First-principles data

We ran RPBE//r2SCAN+rVV10 on the reaction BuSH → C4H9S* + H* (by C-H scission; BuSH = butanethiol) on bare Mo(110) (1.12 nm² cell) (remark: r2SCAN+rVV10 missed its lab check on barriers) and found that its activation barrier (from the adsorbed state) is 0.89 eV and its transition-state energy (relative to the separated reactants) is 0.15 eV. When the reaction Cl* + H* → HCl(g) (recombinative desorption) at the two atoms of one dimer (Si-Cl and Si-H) on otherwise clean (2×1)-Si(001) with a lone Ga atom right below the active site (2.36 nm² simulation cell) is calculated with RPBE//r2SCAN+rVV10 (remark: r2SCAN+rVV10 missed its lab check on barriers; a lower path may exist; no saddle was found), the activation barrier is 2.27 eV. We ran r2SCAN+rVV10 on the reaction O-H* + MoOF4 → O-MoOF3* + HF on TiN(111) surface with a full O monolayer at bulk-continuation N sites, one in three O present as O-H (0.93 nm² periodic slab model) (remark: this method missed its lab check on barriers; crowded by its periodic images; the adsorbed molecule is an ion) and found that its activation barrier (from the adsorbed state) is 0.42 eV. We ran ωB97M-V//r2SCAN+rVV10 on the reaction Hf(NEtMe)4 → Hf(NEtMe)3* + NEtMe* (Hf(NEtMe)4 = tetrakis(ethylmethylamido)hafnium) on bare noncrystalline Al₂O₃ (1.11 nm² periodic slab model) (remark: r2SCAN+rVV10 missed its lab check on barriers; an unconfirmed saddle; crowded by its periodic images; includes a rearrangement of the surface; one patch of a glass that a learned potential made) and found that its activation barrier (from the adsorbed state) is 1.31 eV. We ran RPBE//r2SCAN+rVV10 on the reaction O-Hf(C5H5)(NMe2)2* + H2O2 → O-Hf(C5H5)(NMe2)(OOH)* + HNMe2 (co-reactant's ligand exchange; following O-H* + HfCp(NMe2)3 → O-Hf(C5H5)(NMe2)2* + HNMe2; the grafted Hf is bonded to one O of the surface) on SiO₂(101) surface (α-cristobalite) bearing 4.9 OH/nm² as single silanols (1.63 nm² simulation cell) (remark: r2SCAN+rVV10 missed its lab check on barriers; a barrierless path may exist) and found that its activation barrier (from the adsorbed state) is 0.71 eV, its transition-state energy (relative to the separated reactants) is 0.47 eV, its reverse barrier (from the adsorbed products) is 0.88 eV and its overall barrier (largest rise from any state to a later one, desorption included) is 0.71 eV. We ran PBE0-D3(BJ) on r2SCAN+rVV10 geometries on the reaction P-O + H2O → P-OH + H-O of one molecule with one P-O bond in borophosphosilicate glass with three B and two P to 14 Si (modelled as Si28B6P4O75) (at one 1.56 Å bond picked as typical, with the attacked P bonded to 4 O, and the leaving O to 1 P and 1 Si at an angle of 151° to the bond) (remark: barely checked against measurements; the glass is a bond-switching model; other bonds change too; probably about 0.2 eV too low, to judge by coupled cluster on molecules; the highest of 2 saddles; the H passes by way of another atom; includes the molecule's move from another atom, where it may react more easily; a higher saddle may lie on the way) and found that its activation barrier (from the molecule's lowest state beside the bond) is 2.28 eV. When the reaction PH2C(CH3)3(g) → PHC(CH3)3* + H* (dissociative adsorption) at the two atoms of one dimer (bare Si and bare Si) on clean Si(001)-2×1 (2.36 nm² cell) is calculated with rev-vdW-DF2//r2SCAN+rVV10 (remark: r2SCAN+rVV10 missed its lab check on barriers), the activation barrier (from the adsorbed state) is 0.74 eV, the transition-state energy (relative to the separated reactants) is -0.86 eV and the reverse barrier is 1.41 eV. When the reaction N-H* + Mo(NtBu)2(NMe2)2 → N-Mo(NtBu)2(NMe2)* + HNMe2 (Mo(NtBu)2(NMe2)2 = bis(tert-butylimido)bis(dimethylamido)molybdenum) on amorphous Si₃N₄ surface with 4.3 NH₂ nm⁻² and 4.3 NH nm⁻² (2.33 nm² periodic slab model) is calculated with ωB97M-V//r2SCAN+rVV10 (remark: r2SCAN+rVV10 missed its lab check on barriers; its edge-sharing tetrahedra may be unusually reactive; one patch of a glass that a learned potential made; the slab has a lower form), the activation barrier (from the adsorbed state) is 0.79 eV and the transition-state energy (relative to the separated reactants) is -0.42 eV. We ran RPBE//r2SCAN+rVV10 on the reaction F* + BF2* → BF3 (ligand's removal by a reducing agent's fragment; following BF3 → BF2* + F*; the grafted B is bonded to two W of the surface) on clean tungsten (110) surface (1.13 nm² simulation cell) (remark: not checked against measurements) and found that its activation barrier is 0.17 eV and its reverse barrier (from the adsorbed products) is 0.24 eV. We ran r2SCAN+rVV10 on the reaction Mo(PhEt)2 → Mo(PhEt)* + PhEt (Mo(PhEt)2 = bis(ethylbenzene)molybdenum) on AlN(0001) surface terminated by NH₂ on three quarters of the top Al and by NH₃ on the remaining quarter (1.00 nm² periodic slab model) (remark: this method missed its lab check on barriers; a lower path may exist; from a constrained structure, not a true saddle; the polar slab has an unscreened field) and found that its activation barrier (from the adsorbed state) is 1.43 eV. We ran RPBE//r2SCAN+rVV10 on the reaction H* + H* → H2(g) (recombinative desorption) at a threefold atom at the trench's edge and the dimer atom that it bears (Ga-H and As-H) on otherwise clean GaAs(001)-β2(2×4) (2.55 nm² cell) (remark: r2SCAN+rVV10 missed its lab check on barriers; a higher saddle may lie on the way) and found that its activation barrier is 1.45 eV and its reverse barrier (from the adsorbed products) is 1.49 eV. We ran r2SCAN+rVV10 on the reaction Ru(chd)(CO)3 → Ru(chd)(CO)2* + CO (Ru(chd)(CO)3 = tricarbonyl(1,3-cyclohexadiene)ruthenium) on hydroxylated monoclinic ZrO2(-111), with 4.5 bridging OH per nm² (1.33 nm² cell) (remark: this method missed its lab check on barriers) and found that its activation barrier (from the adsorbed state) is 1.33 eV and its transition-state energy (relative to the separated reactants) is 0.43 eV. We ran HSE06-D3(BJ)//r2SCAN+rVV10 on the reaction Cl* + H* → HCl(g) (recombinative desorption) at two neighbouring rebonded atoms at a step's foot (Ge-Cl and Ge-H) on Si(001)-(2×1) with SB steps having rebonded edges and Cl passivation away from the reaction site (4.73 nm² simulation cell) (remark: r2SCAN+rVV10 missed its lab check on barriers; a state with two lone dangling bonds may have a lower, spin-polarized form; the saddle may be that of another motion) and found that its activation barrier is 1.88 eV, its reverse barrier (from the adsorbed products) is 0.05 eV and its overall barrier (largest rise from any state to a later one, desorption included) is 2.32 eV. When the reaction MoO2Cl2 → MoOCl2* + O* at a full inhibitor layer of acetic acid (bound by AcOH → C2H3O2* + ½ H2; 7.6 per nm²) on bare Ru(0001) (1.57 nm² cell) is calculated with optB88-vdW//r2SCAN+rVV10 (remark: not checked against measurements; the adsorbed precursor is ionized, so this holds only at about one per cell; the inhibitors move aside, over an unknown barrier), the activation barrier (from the adsorbed state) is 2.68 eV. We ran HSE06-D3(BJ)//r2SCAN+rVV10 on the reaction H(g) + H* → H2(g) (abstraction by a radical) at a surface C atom on H-covered diamond(111) (0.88 nm² simulation cell) (remark: r2SCAN+rVV10 missed its lab check on barriers) and found that its activation barrier (from the adsorbed state) is 0.13 eV, its transition-state energy (relative to the separated reactants) is 0.14 eV, its reverse barrier (from the adsorbed products) is 0.29 eV and its overall barrier (largest rise from any state to a later one, desorption included) is 0.14 eV. When the etch step CF4(g) → CF3 (on 1 O) + F (on 1 Hf) (CF4 breaking its C-F bond) on bare monoclinic HfO2(-111) (1.31 nm² cell) is calculated with r2SCAN+rVV10 (remark: not checked against measurements), the activation barrier (from the adsorbed state) is 2.00 eV, the transition-state energy (relative to the separated reactants) is 1.57 eV, the reverse barrier is 3.79 eV and the overall barrier (largest rise from any state to a later one) is 2.00 eV. When the reaction Mo(CO)6 → Mo(CO)5* + CO on H-passivated 4H-SiC(0001) with one H atom per top-layer Si (0.98 nm² periodic slab model) is calculated with rev-vdW-DF2//r2SCAN+rVV10 (remark: r2SCAN+rVV10 missed its lab check on barriers; on the hexagonally stacked one of this polytype's two terraces; the saddle may be that of another motion), the activation barrier (from the adsorbed state) is 1.58 eV and the transition-state energy (relative to the separated reactants) is 1.32 eV. When the etch step CHF3(g) → CHF2 (on 1 Pt) + F (on 1 Pt) (CHF3 breaking its C-F bond) on clean Pt(111) slab (in-plane supercell area: 1.07 nm2) is calculated with r2SCAN+rVV10 (remark: not checked against measurements; its electronic state is in doubt), the activation barrier (from the adsorbed state) is 2.18 eV, the transition-state energy (relative to the separated reactants) is 1.88 eV, the reverse barrier is 1.75 eV and the overall barrier (largest rise from any state to a later one) is 2.18 eV. When the ligand transfer F* + Al(CH3)3 → CH3* + AlF(CH3)2, which hands CH3 to a top Al atom (originally bonded to 6 F) on 6-coordinate surface site on α-AlF₃(011̄2) (in-plane supercell area: 1.92 nm2) is calculated with rev-vdW-DF2//r2SCAN+rVV10 (remark: r2SCAN+rVV10 missed its lab check on barriers; a higher saddle may lie on the way; a lower path may exist; much of the barrier may be the way back from a partly reacted state; the saddle may be that of another motion), the activation barrier (from the adsorbed state) is 1.54 eV, the transition-state energy (relative to the separated reactants) is -0.08 eV, the reverse barrier (from the adsorbed products) is 1.71 eV and the overall barrier (largest rise from any state to a later one, desorption included) is 1.69 eV. We ran r2SCAN+rVV10 on the reaction O-H* + HfCp2Me2 → O-Hf(C5H5)Me2* + CpH (HfCp2Me2 = bis(cyclopentadienyl)dimethylhafnium) on amorphous MoO3 with 4.1 OH per nm² (a model of molybdenum's native oxide) (1.46 nm² cell) (remark: this method missed its lab check on barriers; from a constrained structure, not a true saddle; one patch of a glass that a learned potential made) and found that its activation barrier (from the adsorbed state) is 1.00 eV and its transition-state energy (relative to the separated reactants) is 0.08 eV. We ran RPBE//r2SCAN+rVV10 on the reaction P (adatom) + As (top layer) → P (top layer) + As (adatom) (an adatom's exchange into the top layer) on clean InAs(110) (1.57 nm² cell) (remark: not checked against measurements; a lower path may exist) and found that its activation barrier is 0.58 eV, its reverse barrier is 0.65 eV and its overall barrier (largest rise from any state to a later one) is 0.64 eV. When the reaction SiH2Cl2(g) → SiHCl2* + H* (dissociative adsorption; SiHCl2 goes to the Sn atom and H to the Si atom) at the two atoms of one dimer (bare Si and bare Sn) on bare Si(001)-2×1 surface (2.36 nm² simulation cell) is calculated with rev-vdW-DF2//r2SCAN+rVV10 (remark: r2SCAN+rVV10 missed its lab check on barriers; the saddle covers only part of the step), the activation barrier (from the adsorbed state) is 0.33 eV and the transition-state energy (relative to the separated reactants) is -0.19 eV. When the reaction O-H* + HfCl4 → O-HfCl3* + HCl on amorphous InGaZnO4 with 6.9 OH per nm² (1.16 nm² cell) is calculated with rev-vdW-DF2//r2SCAN+rVV10 (remark: r2SCAN+rVV10 missed its lab check on barriers; includes a rearrangement of the surface; one patch of a glass that a learned potential made; the adsorbed molecule has a nearly broken bond; the slab has a lower form), the activation barrier (from the adsorbed state) is 1.37 eV. When the reaction MoCl5 → MoCl4* + Cl* on Cu₂O(100) with a bridging OH density of 5.6 nm⁻², as a model of the native oxide on Cu (1.43 nm² periodic slab model) is calculated with r2SCAN+rVV10 (remark: this method missed its lab check on barriers; a lower path may exist; a spin crossing wasn't calculated; an electron probably moves on adsorption; includes a rearrangement of the surface), the activation barrier (from the adsorbed state) is 0.65 eV. When the reaction GeH2* → GeH* + H* (decomposition of an adsorbed fragment; the group's H moves to a surface Ge atom that is two bonds from its site) bridging the two atoms of one dimer (Ge and Ge) on otherwise clean Ge(001)-(2×1) surface (2.56 nm² simulation cell) is calculated with rev-vdW-DF2//r2SCAN+rVV10 (remark: r2SCAN+rVV10 missed its lab check on barriers), the activation barrier is 0.77 eV and the reverse barrier is 1.00 eV. We ran HSE06-D3(BJ)//r2SCAN+rVV10 on the reaction SiMe3(NMe2) → SiMe3* + NMe2* (dissociative adsorption) on pristine InP(110) surface (1.47 nm² simulation cell) (remark: r2SCAN+rVV10 missed its lab check on barriers) and found that its activation barrier (from the adsorbed state) is 1.37 eV, its transition-state energy (relative to the separated reactants) is 0.10 eV, its reverse barrier is 0.94 eV and its overall barrier (largest rise from any state to a later one) is 1.37 eV.